Simulation summary

Ga$_{2}$In$_{3}$Mg$_{4}$, (110)-oriented film, thickness ≈ 8 Å, indices referred to the ordered cell, Cd substituted for the outermost In / HSE (remark: doubtful: this k-mesh is coarse for a metal) / vacuum work function: 3.84 eV
CuCo [#166] / PET-OMat-S (machine-learned potential) / formation energy per atom: 0.06 eV per atom
(001)-oriented AlBiTe$_{3}$ surface [#11], 21.4 Å thin film / DFT-LDA / electron affinity (EA): 4.31 eV
SnIrS$_{4}$ [#12], isolated sheet, 4 layers thick / HSE12 / density of states within about 0.2 eV of the Fermi energy: 0.360 states/eV per atom
Pt$_{3}$SeS$_{5}$, Al atom occupying a Pt lattice site ($\mathrm{Al_{Pt}}$) (next to 6 S) in a sheet, sublattice concentration 1/9 / GGA-PBEsol / net spin magnetic moment per cell: 1 Bohr magnetons / highest spin magnetic moment among all atomic sites: 0.146 Bohr magnetons
AlGa$_{4}$Ag$_{3}$Ca$_{2}$ [#115], neutral O interstitial ($\mathrm{O_{i}}$), 30-atom supercell, referenced to the pure elements / r²SCAN / formation enthalpy: -3.23 eV
TlLiCs$_{2}$Cl$_{6}$ [#225], Pb atom occupying a Li lattice site ($\mathrm{Pb_{Li}}$), sublattice concentration 1/4 / WC (remark: doubtful) / substitutional energy: 2.12 eV
(100)-oriented Ga$_{2}$InAuLa surface [#44], 8.7 Å thin film / r²SCAN / mean nearest-neighbor separation: 2.749 angstrom / z$_{max}$ − z$_{min}$ of the slab's atomic positions: 7.271 angstrom / separation of the closest pair of atoms: 2.510 angstrom